Simulation summary

r2SCAN run on alpha-Al2O3 (space group R-3c), C on O's site next to C on O's site, charge +2, atom: C with 1 C at 1.25 Å and 3 Al at 2.01 to 2.13 Å, part of the defect finished: Bader charge of C (ground state) = -0.59 e
B2GP-PLYP-D3(BJ)//ωB97X-D3(BJ) run on e + AlCl2(NC4H8) → Cl + AlCl(NC4H8)+ + 2e (dissociative ionization, gas phase), ligand: pyrrolidino (remark: not checked against measurements) finished: thermochemical threshold energy at 0 K = 11.95 eV
transition-state theory on HSE06-D3(BJ)//r2SCAN+rVV10 run on amorphous SiO2 with 4.1 OH per nm², carrying the product of O-H* + Ru(EtCp)(dmpd) → O-Ru(EtCp)* + Hdmpd, reaction Ru(EtCp)* + H2 → RuH(EtCp)* + H* (with that H on an atom that held the fragment), surface cell area 1.45 nm², p = 10 Pa (remark: not checked against measurements; one patch of a glass that a learned potential made; the precursor's own reaction is doubtful; the reference surface isn't in its lowest form; the reference surface relaxed to a lower form; the slab has a lower form) finished: log10 of the rate constant of the reaction from the adsorbed state in s⁻¹ (250 °C) = 5.2
r2SCAN+rVV10 run on SiMe3(OMe) adsorbed on hydroxylated anatase TiO2(001), with 4.7 terminal OH per nm², not dissociated, surface concentration 0.78E14 cm-2 (remark: the real surface's reconstruction is left out) finished: net Bader charge on the adsorbate = 0.06 e, vacuum level shift on adsorption = -0.50 eV
rev-vdW-DF2 run on O in place of one Ti atom 2.2 Å below the TiN(100) surface, O relaxes off the site (remark: this method missed its lab check on pure metals; run without spin, though it may be magnetic; reference state: run without spin, though it may be magnetic) finished: segregation energy (from the like site 4.2 Å deep, negative if this site is favored) = -1.40 eV
PBE0-D3(BJ)//ωB97X-D3(BJ) run on formation of the NH2CH2CH2NH⁺/H⁻ ion pair (cation rearranged) in electron collisions with free H2NCH2CH2NH2 molecules, parent molecule: ethylenediamine (remark: not checked against measurements) finished: thermochemical threshold energy at 0 K = 8.54 eV
r2SCAN+rVV10 run on silicon (110) passivated with hydrogen except at the sites involved, reaction F* + H* → HF(g) (recombinative desorption) at two bonded surface atoms (Si-F and Ge-H), lateral cell size 1.25 nm² (remark: its k-points omit Γ, so the gap may be too wide) finished: lowest unoccupied level of the slab (after the step, with any gaseous product gone, relative to vacuum) = -4.13 eV
PBEsol ΔSCF on r2SCAN geometries run on beta-trisilicon tetranitride, (P_Si + P_Si) complex, charge 0, atom: P with 4 N at 1.54 to 1.70 Å, part of the defect (remark: such values missed their lab check, which had only other elements) finished: core-level P 2p binding-energy shift (relative to P on Si's site at charge +1) = -1.42 eV
r2SCAN+rVV10 run on Rh lattice-matched in-plane to an Ni(111) substrate finished: biaxial misfit strain (positive if stretched) (against its own fcc (111)) = -8.5 %
HSE06-D3(BJ)//r2SCAN+rVV10 run on amorphous Si2N2O functionalized with NH2 at 1.7/nm², OH at 3.4/nm² and NH at 3.4/nm², reaction O-H* + BCl3 → O-BCl2* + HCl, slab cell with a surface area of 1.18 nm² (remark: not checked against measurements; its edge-sharing tetrahedra may be unusually reactive; one patch of a glass that a learned potential made; the adsorbed by-product has given its proton to another atom; the slab has a lower form) finished: reaction energy (from the separated reactants to the adsorbed products) = -1.60 eV, desorption energy of the gaseous product = 0.72 eV
a collision-limit estimate on CCSD(T)//PBE0-D3(BJ) run on gas-phase reaction BiH2(CF3) → BiH2 + CF3 (remark: not checked against measurements) finished: log10 of an upper bound on the high-pressure rate constant in s⁻¹ (200 °C) = -4.6, log10 of an upper bound on the high-pressure rate constant in s⁻¹ (300 °C) = -0.7, log10 of an upper bound on the high-pressure rate constant in s⁻¹ (400 °C) = 2.0
r2SCAN+rVV10 run on calcium-doped tetragonal ZrO2 (space group P42/nmc) with Ca on 3.12% of its cation sites and compensating vacancies on 1.56% of its O sites, epitaxial constraint: polar phase (111), biaxial strain 0%, orientation of lowest energy for this phase, 1 SQS, Zr31CaO63 finished: volume per cation site = 33.76 Å³, mean in-plane stress (positive if tensile) = 1.0 GPa
rev-vdW-DF2 run on overall reaction IrH(PF3)4(g) + (1/2)CH3OH(g) → Ir(s) + 4PF3(g) + (1/2)CH4(g) + (1/2)H2O(g) (remark: this method missed its lab check, putting depositions too far uphill) finished: electronic reaction energy = 1.41 eV, reaction free energy with each gas at 1 bar (200 °C) = -1.42 eV, reaction free energy with each gas at 1 bar (300 °C) = -1.96 eV, reaction free energy with each gas at 1 bar (400 °C) = -2.49 eV
r2SCAN run on low-density amorphous InGaZnO4 (5.53 g/cm³), O atom (bonded to 1 In, 1 Ga and 1 Zn; to 1 In and 2 Ga without the defect; 2.25 Å from the defect) at an O vacancy (charge +2; the missing O was bonded to 1 Ga and 2 Zn; nearest metals Zn at 2.3 Å, Ga at 2.3 Å, Ga at 3.0 Å, Zn at 3.2 Å and Ga at 3.8 Å) (remark: not checked against measurements; a learned potential made the glass; includes a lasting rearrangement of the glass; without the cell's charged background, about 0.2 eV higher per unit of positive charge; with the core hole its sign may differ) finished: initial-state O 1s binding-energy shift (relative to its element's mean in the defect-free film) = 0.34 eV, initial-state O 1s binding-energy shift (relative to the same atom without the defect) = -0.13 eV
optB88-vdW on rev-vdW-DF2 geometries run on pristine Mo(110), ordered monolayer of the thiol C6H5F9S (R-SH → RS* + ½ H2, R = 1H,1H,2H,2H-perfluorohexyl), surface density 2.38 molecules per nm², 1 in each cell (remark: this kind of calculation missed its lab check; such changes were mostly too negative; noisy by about 0.05 eV) finished: change in work function on coating = -0.76 eV
DLPNO-CCSD(T)/CBS//B3LYP-D4 plus ωB97M-V/SMD solvation with no outer waters and a literature proton hydration energy run on loss of H⁺ from [CoCl2(H2O)4]⁺ to give [CoCl2(OH)(H2O)3] in water (remark: the same calculation in ωB97M-V/SMD missed its lab check; the method's mean absolute error on like measurements is 4.4 log units; a closed shell was kept, though an open one is lower; a large T1 diagnostic) finished: pKa at 25 °C = -0.1
scalar-relativistic MP2 run on free pair of neutral barium and rhenium atoms, lowest electronic state found, relative to the separated-atom limit (remark: not checked against measurements; lacks spin-orbit coupling, which matters here) finished: interaction energy (2.2 Å apart) = 0.143 eV, interaction energy (2.4 Å apart) = 0.131 eV
r2SCAN+rVV10 run on Si2H6 on hydroxylated rutile SnO2 (110) with 4.7 on-top OH and 4.7 bridging OH groups per nm², not dissociated, surface concentration 0.78E14 cm-2 (remark: at best metastable, as a reacted form is lower in r2SCAN+rVV10) finished: shortest nonbonded distance from adsorbate Si to surface O = 3.31 Å, largest change in Si-Si bond length on adsorption = 0.002 Å, largest change in Si-H bond length on adsorption = 0.002 Å
RPBE run on 4-atom Cu cluster on Ru(0001), with a full layer of H in fcc hollows, no chemical reaction with the support (remark: the same calculation in r2SCAN+rVV10 missed its lab check; rests on an intact structure that is metastable against reacting with the surface) finished: energy of the heaped or upright form less the flat-lying form = -0.38 eV
ωB97M-V//ωB97X-D3(BJ) run on gas-phase DI process e⁻ + Ir(OH)3 → 2e⁻ + Ir(OH)2⁺ + OH (remark: not checked against measurements; includes a large, rough spin-orbit shift) finished: thermochemical threshold energy at 0 K = 11.78 eV
r2SCAN run on amorphous-phase In2O3, In atom (bonded to 6 O; 3.72 Å from the defect) at an O vacancy holding one H (charge +1; as H on metal; the missing O was bonded to 4 In; nearest metals In at 1.9 Å, In at 2.2 Å, In at 2.3 Å, In at 2.5 Å and In at 3.7 Å) (remark: not checked against measurements; a learned potential made the glass; without the cell's charged background, about 0.2 eV higher per unit of positive charge; with the core hole its sign may differ) finished: initial-state In 1s binding-energy shift (relative to its element's mean in the defect-free film) = 0.33 eV, initial-state In 1s binding-energy shift (relative to the same atom without the defect) = 0.05 eV
PBEsol run on Cl in the fcc-Cu Σ9(111)/(-1-15)[1-10] asymmetric tilt GB, solute concentration at the boundary of 1 atom/1.00 nm² (remark: only its sign in r2SCAN was checked against measurements) finished: Rice-Wang change in the work of separation per solute atom (negative if embrittling) (solute left where the cleavage finds it) = -2.22 eV
r2SCAN+SOC + Boltzmann transport with a constant relaxation time run on BaNi2Al9 (space group P6/mmm), r2SCAN lattice parameters and atomic positions (remark: the same calculation in r2SCAN missed its lab check on Hall coefficients for a constant mean free path; a component's sign depends on the scattering that is assumed) finished: ordinary weak-field Hall coefficient at 295 K (negative if electron-like) (field along a) = 5.28 ×10⁻¹⁰ m³/C, ordinary weak-field Hall coefficient at 295 K (negative if electron-like) (field along c) = 4.00 ×10⁻¹⁰ m³/C, ordinary weak-field Hall coefficient at 295 K (negative if electron-like) (averaged over directions) = 4.85 ×10⁻¹⁰ m³/C
TASK run on oxygen vacancy near the Al2O3/Al0.25Ga0.75N(0001) interface, a-Al2O3/Al0.25Ga0.75N(000-1) N-face, interface 2, 1.1 Å into the a-Al2O3, site bonded to 3 Al (remark: one site in one model; one charge is only metastable; the glass itself may hold the carrier; the defect moves or rebonds away from this site; not converged with the cell's size; the same calculation in HSE06 missed its lab check) finished: transition level above valence band of Al0.25Ga0.75N (-1/-2) = 4.03 eV
LDA on rescaled PBEsol geometries run on ruthenium monoaluminide (space group Pm-3m), step edge parallel to [001] between (110) terraces, unreconstructed single-layer step, vicinal (320) surface, terrace width 10.5 Å, most stable edge termination in PBEsol at mid-range chemical potentials, lowest-coordinated atom 8-fold Al, excess of 0.5 Al atoms per period relative to bulk plus terraces (remark: the same calculation in r2SCAN+rVV10 missed its lab check; the unreconstructed terrace may be unstable against steps) finished: step formation energy per period (chemical potentials midway between the pure elements' limits) = -351 meV, step formation energy per length (chemical potentials midway between the pure elements' limits) = -118.6 meV/Å, step formation energy per period (Ru-rich, at pure Ru's chemical potential) = -37 meV, step formation energy per period (Al-rich, at pure Al's chemical potential) = -665 meV
r2SCAN run on amorphous phase of In-Ga-Zn-O with 3:1:1 cation stoichiometry, O atom (bonded to 3 In and 1 Ga; 3.61 Å from the defect) at an O vacancy holding one H (charge -1; as H on metal; the missing O was bonded to 3 In; nearest metals In at 1.8 Å, In at 1.9 Å, In at 2.1 Å, Ga at 3.5 Å and In at 3.7 Å) (remark: such values missed their lab check; a learned potential made the glass; it may ionize in a larger cell; metals trap two of the electrons, and in HSE06 such forms are almost never as stable as charge +1) finished: quadrupole coupling C_Q of ¹⁷O = 1.94 MHz, field-gradient asymmetry η = 0.62
LAK on r2SCAN geometries run on amorphous In-Zn mixed oxide with a molar In-to-Zn ratio of 1:3, Zn atom (bonded to 3 O; to 4 O without the defect; 2.70 Å from the defect) at interstitial H (charge -1; as a hydroxyl; nearest metals Zn at 2.3 Å, Zn at 2.4 Å, In at 2.7 Å, Zn at 2.7 Å and Zn at 2.8 Å) (remark: such values missed their lab check; a learned potential made the glass; it may ionize in a larger cell; metals trap two of the electrons, and in HSE06 such forms are almost never as stable as charge +1) finished: quadrupole coupling C_Q of ⁶⁷Zn = 23.5 MHz
PBE0-D3(BJ)/SMD//B3LYP-D4 with no outer waters run on reaction [Co(H2O)6]²⁺ + HO2⁻ ⇌ [Co(HO2)(H2O)5]⁺ + H2O in aqueous solution, ligand, in any protonation state: peroxide (remark: the same calculation in ωB97M-V/SMD missed its lab check; the method's mean absolute error on like measurements is 8.8 log units) finished: log10 of the binding constant at 25 °C = 11.5
rev-vdW-DF2 run on outward diffusion of C at the Rh(110) surface, 1.6 C atoms/nm², from its most stable site 2.15 to 4.3 Å deep to that up to 2.15 Å deep finished: overall barrier (without zero-point energy) = 1.58 eV, zero-point correction to the barrier = -0.01 eV, rate prefactor (300 °C) = 7.5e+12 s⁻¹
PBEsol + harmonic transition-state theory on rescaled r2SCAN geometries and vibrations run on rhodium aluminide (space group Pm-3m), N_i migration, N2 atmosphere at 1 bar, treated as a dilute solid solution with no compound precipitation (remark: not checked against measurements) finished: log10 of the permeability in atoms/(m s) (100 °C) = -19.9, log10 of the permeability in atoms/(m s) (400 °C) = -3.0, log10 of the permeability in atoms/(m s) (800 °C) = 4.9
PBEsol ΔSCF on r2SCAN geometries run on monoclinic hafnium dioxide (space group P2_1/c), (H_i + C_O) complex, charge -1, on the O site with 4 Hf at 2.14 to 2.25 Å, atom: O with 4 Hf at 2.12 to 2.33 Å and 1 C at 2.65 Å, 2.6 Å from the defect (remark: such values missed their lab check) finished: core-level O 1s binding-energy shift (relative to the same site in the perfect crystal) = -0.43 eV, core-level O 1s binding-energy shift (relative to the mean over O's sites in the perfect crystal) = -0.19 eV
PBEsol (partly with r2SCAN force constants) + T-matrix and Boltzmann transport run on 4H-carborundum, Li_C center, 4H structure, lithium relaxes away from the quasi-cubic carbon site to resemble an interstitial next to a vacancy, net charge +3, ignoring scattering by free carriers, mean over all directions (remark: the same calculation in r2SCAN missed its lab check on dopants that give free carriers; the defect's scattering is probably a little low; rough, as it's largely extrapolated to long waves; from a small supercell, whose images affect the defect strongly) finished: lattice thermal conductivity at 300 K (1e21 defects/cm³) = 60.8 W/(m K)